Computed values

La₂W₄SiGe₃C₂ [I4mm] (uniaxial [110] strain of -1.6%) was studied in HSE06, where its theoretical electronic band gap equals 0.00 eV.
Rb₂KTlCl₄ [P2/m] was studied in LDA, where its theoretical electronic band gap equals 3.72 eV.
TiRhCu₂ [P4/mmm] was studied in HISS, where its average DOS within approximately ±0.2 eV of the Fermi level equals 0.634 states/eV per atom and its ⟨v_F⟩ equals 3.206 10⁵ m/s.
BaPdGe₃ [I4mm] (uniaxial [110] strain of -2%) was studied in SevenNet-l3i5 (machine-learned potential), where its lowest Γ-point phonon frequency excluding acoustic modes (imaginary reported as negative) equals 59.74 1/cm.
InAl3Bi4 [P3m1] (on the lattice of InAl3Sb4) was studied in HISS, where its theoretical E_g (direct) equals 0.634 eV.
CsZnI₃ [Cmc2₁] (6 GPa) was studied in PBEsol, where its theoretical electronic band gap equals 2.38 eV.
Within GAM, LaCaNi₄In₂ [P6̄m2] (remark: doubtful: it relaxed to a cell whose proportions differ from the given one's by over 8%) is found to have an average DOS within approximately ±0.2 eV of the Fermi level of 0.753 states/eV per atom.
Within r2SCAN, In₆P₅As [Pmm2] is found to have a harmonic average of the effective mass of holes over crystal directions of 0.158 m0.
TiIr₂Al [Fm3̄m] was studied in RPA@r2SCAN (remark: doubtful: it includes the strain energy of another functional's geometry), where its ΔH_f equals -0.92 eV per atom.
Cd₅Zn₃Se₄Te₄ [R3m] was studied in HSEsol, where its theoretical E_g (direct) equals 0.754 eV.
MgAs₂ [I4₁22] (under +3.6% shear between [110] and [001]) was studied in r2SCAN, where its mean NN distance equals 2.524 Å, its smallest first-neighbour distance of magnesium equals 2.644 Å and its distance from Mg to its farthest first-shell neighbor equals 2.691 Å.
CdZn₄S₃Te₂ [R3m] (+1.5% biaxial strain parallel to (112̄0)) was studied in PET-OMAD-S (machine-learned potential), where its lowest Γ-point phonon frequency excluding acoustic modes (imaginary reported as negative) equals 25.06 1/cm.
Within WC, L12 CrNi3 [Pm-3m] (-1% uniaxial strain along [001]) is found to have an average DOS within approximately ±0.2 eV of the Fermi level of 1.171 states/eV per atom, a ⟨v_F⟩ of 2.066 10⁵ m/s, a degree of spin polarisation around E_F of 77.08 % and a max. atomic spin moment m_s of 2.273 Bohr magnetons.
Within PBEsol, TaMo₂Mn [Immm] is found to have a lowest Γ-point phonon frequency excluding acoustic modes (imaginary reported as negative) of 150.3 1/cm.
HfPdAgAl [F-43m] (at 10 GPa) was studied in HISS+SOC, where its theoretical electronic band gap equals 0.00 eV.
Within PBEsol, LaCuN [P4/nmm] (remark: without LO-TO splitting) is found to have an ω_max(Γ) of 453 1/cm.
CaSnS₂ [P4/mmm] ((001)-plane biaxial strain: +3%, cell clamped out of plane) was studied in B3LYP, where its elastic strain energy equals 16.54 meV/atom and its average in-plane normal stress (+ tensile, − compressive) equals 3.452 GPa.
Within r2SCAN, Zn₆S₅Se [C2/m] is found to have a ΔH_f of -0.65 eV per atom.
BaAl₂Sn₃ [P6/mmm] was studied in SevenNet-0 (machine-learned potential), where its average volume per atom equals 27.9 Å^3/atom.
Within PBEsol, Zr3AlC2N2 [P3m1] (remark: without LO-TO splitting) is found to have an ω_max(Γ) of 694 1/cm.
Mg₃CdTe₄ [P4̄3m] ([111] axis strained by -1.5%, remaining dimensions unchanged) was studied in r2SCAN, where its mean NN distance equals 2.783 Å, its smallest first-neighbour distance of magnesium equals 2.775 Å and its distance from Mg to its farthest first-shell neighbor equals 2.784 Å.
LaCd₂ [Fd3̄m] was studied in optB88-vdW, where its average volume per atom equals 25.9 Å^3/atom.
YAgSe₂ [P2/m] was studied in PET-OMat-S+D3(BJ) (machine-learned potential), where its K_0 equals 51 GPa.
Within AM05, La6Cu3Ni [Amm2] (+1% uniaxial strain along [010]) is found to have an average DOS within approximately ±0.2 eV of the Fermi level of 1.101 states/eV per atom.